Simulation summary

Cr2MnBiO8 in Cmmm by r2SCAN+U => states at Fermi level with spin-orbit coupling 0.18 per eV per atom
Al5IrPa in P4/mmm by DFT-r2SCAN => states at Fermi level with spin-orbit coupling 0.64 per eV per atom
K3Pu2ZrS6 in C2/m by r2SCAN+rVV10 => states at Fermi level with spin-orbit coupling 0.39 per eV per atom
Ga3Pt2Ca2Ge in Cm by DFT-r2SCAN => states at Fermi level with spin-orbit coupling 0.35 per eV per atom
In5IrLa3 in P-62m by DFT-r2SCAN => states at Fermi level with spin-orbit coupling 0.46 per eV per atom
BePt4Ce2Si3 in P-4m2 by DFT-r2SCAN => states at Fermi level with spin-orbit coupling 0.74 per eV per atom
CoMo4Ta5 in P4/mmm by DFT-r2SCAN => states at Fermi level with spin-orbit coupling 0.65 per eV per atom
Ca2IrZn3Ge4 in P-4m2 by DFT-r2SCAN => states at Fermi level with spin-orbit coupling 0.38 per eV per atom